Task: estimate the r²SCAN result for NbLi3Se3Te (#160).
Answer: formation energy -1.08 eV/atom

Q: What does r2SCAN+rVV10 give for SnHf2 (#65)?
A: The volume is 21.3 Å³/atom.

Task: estimate the HSE06 result for Ga3Ru4Mn (#166) (remark: not the ground state).
Answer: magnetic moment 0.29 μB/atom

Task: estimate the TPSS result for Cd2MgSSe2 (#156).
Answer: calculated band gap 0.44 eV

Task: estimate the MACE-MPA-0 (machine-learned potential) result for ordered CuGa0.5In1.5 (#115).
Answer: elastic constant C44 15.89 GPa, Poisson's ratio (Hill average) 0.354, longitudinal speed of sound in a polycrystal 3.322 km/s, transverse speed of sound in a polycrystal 1.580 km/s and elastic Debye temperature 192.7 K

Q: What does r2SCAN-L give for LuTiN2 (R-3m)?
A: The volume is 11.2 Å³/atom.

Q: What does r²SCAN give for Sr2PdPtO6 (P312)?
A: The density is 6.207 g/cm³, the mean distance to the nearest neighbour is 2.124 Å, the lattice constant a is 5.685 Å, the lattice constant c is 5.475 Å, the mean distance from Pd to its 6 nearest neighbours is 2.023 Å and the mean distance from Pt to its 6 nearest neighbours is 2.028 Å.

Task: estimate the TPSS result for pseudocubic Si3P4 (P-43m).
Answer: electron effective mass 0.39 m_e

Task: estimate the PBEsol result for ordered Sc0.5Ga0.5N (#10) (-1.2% (100) biaxial strain).
Answer: volume 10.2 Å³/atom

Task: estimate the r²SCAN result for NbZrTa4C2N4 (#8).
Answer: formation energy -1.05 eV/atom

Q: What does rev-vdW-DF2 give for AlCu4Mo (#65)?
A: The density of states within about 0.2 eV of the Fermi level is 0.486 states/eV per atom.

Q: What does BEEF-vdW give for RbAlF4 (P4/mmm)?
A: The lowest optical phonon at the zone centre (negative if imaginary) is 78.11 cm⁻¹.